GaN (0001) slab carrying 0.75 F per top Ga, ligand transfer F* + SiCl4 → Cl* + SiFCl3, which hands Cl to a top Ga atom (originally bonded to 3 N and 3 F), lateral cell area of 1.40 nm²; r2SCAN+rVV10 (remark: other bonds change too; the polar slab has an unscreened field); length of the Cl–Ga bond formed in the reaction, in the product geometry 2.34 angstrom